r2SCAN+rVV10, calibrated run on Ba4SnS5 in I4 finished: isomer shift of ¹¹⁹Sn = 3.59 mm/s
r²SCAN run on CeNi4Zn8 in I4/mmm finished: formation energy = -0.27 eV per atom
r²SCAN run on alpha-Ga4GeO8 in C2/m, monoclinic finished: density = 5.65 g/cm³, energy above competing phases = 1 meV/atom, cohesive energy = 4.94 eV/atom
r²SCAN run on Zn4Se3S in R3m finished: magnetic moment = 0.00 μB per atom
r²SCAN run on In2Sr in P63/mmc, hexagonal finished: magnetic moment = 0.00 μB per atom
r2SCAN+rVV10, from the elastic constants run on Zn2SeS in P3m1 finished: longitudinal sound speed of a polycrystal = 4.90 km/s, shear sound speed of a polycrystal = 2.56 km/s, Debye temperature from the elastic constants = 309 K
r²SCAN run on Co12DyB6 in R-3m, rhombohedral finished: formation energy = -0.25 eV per atom
HSE06, with r2SCAN's spin-orbit correction run on β-silver gallate finished: computed band gap in the photodiode = 1.78 eV
HSE06 run on TaSb3O8 in P-1, triclinic finished: computed least direct gap = 3.88 eV
r2SCAN+rVV10 run on Ag3Te2S in Cmcm, orthorhombic finished: volume = 26.4 Å³ per atom
r²SCAN run on Sn3Ba7O2 in Cmmm, orthorhombic, (110) surface plane finished: surface energy = 0.43 J/m²
r2SCAN+rVV10 run on Sr4SiP4 in P-43n, cubic finished: bulk modulus = 55 GPa
r2SCAN+U run on AlVO4 (aluminum orthovanadate) in P-1, triclinic finished: static dielectric constant = 8.7
r2SCAN with the gap of HSE06, with independent particles run on Y2Ge2O7 (yttrium digermanate) in P21/c, monoclinic finished: film's extinction coefficient k at 365 nm = 0.00, film's refractive index n at 365 nm = 1.84
r2SCAN+rVV10 run on Cd3TeSe2 in Cc, monoclinic finished: bulk modulus = 50 GPa
Boltzmann equation in r2SCAN+U run on Ni4TiGeO8 in F-43m (remark: without scattering by spins) finished: ratio of the best direction's lattice thermal conductivity to the worst's at 300 K by the Boltzmann equation in r2SCAN+U = 1.00, lattice thermal conductivity in its worst direction at 300 K by the Boltzmann equation in r2SCAN+U = 26.38 W/(m K), mean lattice thermal conductivity in r2SCAN+U at 300 K = 26.38 W/(m K)
Boltzmann equation in r2SCAN+rVV10, with Li's mass set to 63.5 run on Li2ZnSnSe4 in I-4, temperature: 300, mass of: Li, mass: 63.5 finished: share of the lattice thermal conductivity that is tunnelling between modes at 300 K by the Boltzmann equation in r2SCAN, with one element's mass changed = 2.11 %, share of the heat-carrying phonons' scattering that is by four-phonon collisions at 300 K by the Boltzmann equation in r2SCAN, with one element's mass changed = 14.4 %, free path beyond which half of the heat is carried at 300 K by the Boltzmann equation in r2SCAN, with one element's mass changed = 76.8 nm, lattice thermal conductivity along a at 300 K by the Boltzmann equation in r2SCAN, with one element's mass changed = 3.83 W/(m K), lattice thermal conductivity along b at 300 K by the Boltzmann equation in r2SCAN, with one element's mass changed = 3.83 W/(m K), lattice thermal conductivity along c at 300 K by the Boltzmann equation in r2SCAN, with one element's mass changed = 5.01 W/(m K)
r²SCAN run on Mn2NaCl6 in C2/m, monoclinic finished: largest atomic moment = 4.03 μB, magnetisation = 0.00 T, lead of parallel spins over the best other order = -1 meV per magnetic atom
r²SCAN run on Pd8GaGe2 in C2/m finished: computed band gap = 0.00 eV
HSEsol run on Pb3TiO5 in P21 finished: computed least direct gap = 3.71 eV, computed band gap with spin-orbit coupling = 3.28 eV, density = 7.87 g/cm³, energy above competing phases = 41 meV/atom
r²SCAN run on MoTi3C4 in R-3m, rhombohedral finished: root-mean-square Fermi velocity = 5.12 10⁵ m/s, plasma frequency along a = 4.06 eV, plasma frequency along b = 4.06 eV, plasma frequency along c = 3.89 eV
r2SCAN+rVV10 run on Ga4GeAs2Te in I-42m, tetragonal finished: formation energy = -0.32 eV per atom
HSE06 run on CdZnSeS in R3m finished: volume = 24.3 Å³ per atom
optB86b-vdW run on AlYC in Cmcm, orthorhombic finished: density = 4.37 g/cm³, energy above competing phases = -14 meV/atom, states at Fermi level = 0.13 per eV per atom